* PdRb2Se2 (Immm): PBEsol cell volume per atom 28.6 Å3/atom
* Al12Ru (Im-3): r2SCAN calculated energy band gap 0.00 eV
* Ga4Co3Mn (P4/mmm): HSEsol DOS within ~0.2 eV of EF 0.276 states/eV per atom, spin polarisation in the vicinity of the Fermi level -25.66 %, largest atomic spin magnetic moment 3.493 Bohr magnetons
* Ba2H3I (P-3m1), Sr_Ba center, dopant: Sr, 25%: HSE06 calculated widest band gap in the vicinity of the Fermi level 3.024 eV, calculated gap between the highest occupied and lowest unoccupied levels 3.024 eV